First-principles data

Benzaldehyde adsorbed on SiOCH, modeled as methylated amorphous SiO2 with 2.8 Si-CH3 and 1.4 OH per nm² (lateral cell area: 1.45 nm²) was studied in transition-state theory on rev-vdW-DF2//r2SCAN+rVV10 (remark: not checked against measurements; a lower, reacted state exists; one patch of a glass that a learned potential made; the slab may have a lower form), where its Arrhenius E_a for molecular desorption at 250 °C equals 0.67 eV, its lg(k_des/s⁻¹), molecular desorption, T = 150 °C equals 9.6, its lg(k_des/s⁻¹), molecular desorption, T = 250 °C equals 11.2, its lg(k_des/s⁻¹), molecular desorption, T = 350 °C equals 12.2 and its lg(k_des/s⁻¹), molecular desorption, T = 450 °C equals 12.9.
An In atom (bonded to 5 O; 2.02 Å from the defect) at an O vacancy (charge +2; the missing O was bonded to 4 In; nearest metals In at 2.0 Å, In at 2.1 Å, In at 2.3 Å, In at 2.6 Å and In at 3.4 Å) in amorphous In-Zn oxide (In:Zn = 2:1) was studied in HSE06 on r2SCAN geometries (remark: such values missed their lab check, which had only other elements; a learned potential made the glass), where its indium-115 quadrupolar coupling C_Q equals 258 MHz.
Within transition-state theory on HSE06-D3(BJ)//r2SCAN+rVV10, the reaction [C6H6N]* + TiCl4 → Cl* + [C6H6N]TiCl3 at a full inhibitor layer of aniline (bound by aniline + OH* → C6H6N* + H2O; 2.7 per nm²), less one molecule per cell, on amorphous TiO2 with 4.1 OH per 100 Å² of surface (at a gas pressure of 10 Pa, in a 1.46 nm² simulation cell) (remark: not checked against measurements; from a constrained structure, not a true saddle; one patch of a glass that a learned potential made; the products lie above the transition state; with estimated vibrations) is found to have a log10 k_fwd (k_fwd in s⁻¹, adsorbed reactant) at 250 °C of -0.2.
Within HSE06 on r2SCAN geometries, an O atom (bonded to 1 In and 2 Ga; to 2 In and 2 Ga without the defect; 3.88 Å from the defect) at interstitial H (charge -1; as a hydroxyl; nearest metals Ga at 2.4 Å, Ga at 2.5 Å, Ga at 2.5 Å, Ga at 2.8 Å and In at 2.9 Å) in In-Ga-O in the amorphous phase (In:Ga at. ratio 1:1) (remark: such values missed their lab check; a learned potential made the glass; it may ionize in a larger cell; metals trap two of the electrons, and in HSE06 such forms are almost never as stable as charge +1; includes a lasting rearrangement of the glass) is found to have a ¹⁷O QCC (C_Q) of 4.53 MHz.
Within r2SCAN ΔSCF on r2SCAN+rVV10 geometries, an N atom (bonded to 3 C; one of 2 alike) of intact adsorbed 1,3-dimethylimidazol-2-ylidene on clean Cu(111) (adsorbate coverage of 1.14 per nm²) (remark: not checked against measurements; the hole is probably overscreened in this small cell) is found to have a core-level N 1s binding-energy shift (relative to N bonded to 3 C in gaseous IMe, after adding the adsorbate-free surface's work function) of 0.05 eV and a final-state (screening) part of the N 1s shift (relative to N bonded to 3 C in gaseous IMe, after adding the adsorbate-free surface's work function) of -2.31 eV.
B2 ScPd was studied in TASK (remark: not checked against measurements), where its total Fermi surface area, summed over both spins equals 38.9 Å⁻², its mean Fermi velocity v_F equals 7.98 ×10⁵ m/s and its electronic density of states at the Fermi energy, N(E_F) equals 0.556 states/(eV atom).
Within DFT-PBEsol, a Li(Al) center in AlN (charge state 0, 2 unpaired spins) (remark: its small supercell probably lowers the symmetry; rough, as its electronic state depends on the k-points) is found to have a d(Li–N) to the closest N atom of 1.94 angstrom, a Li–N distance to the 2nd nearest N atom of 2.08 angstrom and an interatomic distance r(Li–N) to the 3rd through 4th closest N atoms of 2.09 angstrom.
Ir–CH2CHCHCH2 bond cleavage in adsorbed Ir(CH2CHCHCH2), giving Ir* + CH2CHCHCH2*, on Ir(211) was studied in optB88-vdW//rev-vdW-DF2 (remark: the same calculation in rev-vdW-DF2 missed its lab check; the barrier may be too low, as DFT didn't follow the whole path; the saddle is mainly another motion than the bond's breaking), where its E_TS − E_IS, with the adsorbed reactant as initial state equals 0.87 eV.
the gas-phase ion-pair formation e⁻ + Hf(O)H → HfH⁺ + O⁻ + e⁻ was studied in B2GP-PLYP-D3(BJ)//ωB97X-D3(BJ) (remark: not checked against measurements), where its minimum energy thermochemically required for the reaction at 0 K equals 13.32 eV.
An O atom (bonded to 3 In and 1 Ga; 3.26 Å from the defect) at interstitial H (charge +1; as a hydroxyl; nearest metals Zn at 2.5 Å, Zn at 2.5 Å, In at 2.6 Å, In at 2.8 Å and In at 3.1 Å) in InGaZnO4 with an amorphous structure was studied in DFT-r2SCAN (remark: such values missed their lab check; a learned potential made the glass; includes a lasting rearrangement of the glass), where its ¹⁷O QCC (C_Q) equals 2.89 MHz and its quadrupolar asymmetry equals 0.62.
perovskite SrTiO3 with 1 La for Sr and 1 Al for Ti in 4 formula units (lowest arrangement found, (111) film at 0% biaxial strain, space group P1) was studied in HSE06 on r2SCAN+rVV10 geometries (remark: not checked against measurements; for one orientation of the dopants), where its calculated band gap equals 3.50 eV.
V_O with added F near the a-Al2O3/a-In3GaZn2O8 interface (at a depth of 1.3 Å in amorphous In3GaZn2O8 from interface 1) was studied in DFT-r2SCAN (remark: one site in one model; a nearby site is lower; a lower state of another sort isn't counted; a lower structure may be missing; not checked against measurements), where its binding energy E_b referenced to an isolated F atom, positive for a bound state, for the Fermi level at the valence band maximum of amorphous In3GaZn2O8 equals 3.96 eV, its fluorine binding energy (positive when bound, relative to the free atom) for a midgap Fermi level in amorphous In3GaZn2O8 equals 4.55 eV and its energy required to remove the F atom to a free atom, with the Fermi level at the CBM of amorphous In3GaZn2O8 equals 5.14 eV.
Within optB88-vdW on rev-vdW-DF2 geometries, an ordered monolayer of the thiol C6HF5S (R-SH → RS* + H*, R = pentafluorophenyl, H* on a surface anion) on bare α-Al2O3(0001) (remark: this kind of calculation missed its lab check; at one density or more, a surface atom has sunk, which raises the work function, and another form may be as low) is found to have an energetically most favorable coverage on a per-molecule basis (out of 2.04, 2.56 and 3.41) of 2.04 molecules/nm².
the gas-phase reaction SiH3OCH(CH3)2 → SiH3OCHCH3 + CH3 was studied in PBE0-D3(BJ) (remark: not checked against measurements), where its Δ_rH(298 K) equals 349.4 kJ mol⁻¹ and its Δ_rS(298 K, 1 bar) equals 175 J/(mol K).
gaseous B(NHMe)3 (name: tris(methylamino)borane) was studied in CCSD(T)//ωB97X-D3(BJ) (remark: not checked against measurements), where its adiabatic ionisation potential (AIP) equals 8.10 eV.
Within r2SCAN+rVV10, the reaction HCl(g) → HCl(surface, split or whole) on initially clean monoclinic HfO2(-111) with 10.7 HCl per nm² adsorbed (lateral cell area of 1.31 nm²) (remark: not checked against measurements; a rebuilt layer, which a real surface needn't reach) is found to have a cumulative average reaction energy up to this coverage, starting from zero of -1.12 eV and an average reaction energy from 6.9 per nm² to this coverage of -0.36 eV.